DFT results

Task: estimate the DFT-r2SCAN result for Ra4Sr2Se5S (C2/m).
Answer: energy of formation -2.3 eV/atom

Task: estimate the rev-vdW-DF2 result for tetragonal MgTaIr2 (I4/mmm).
Answer: energy of formation -0.6 eV/atom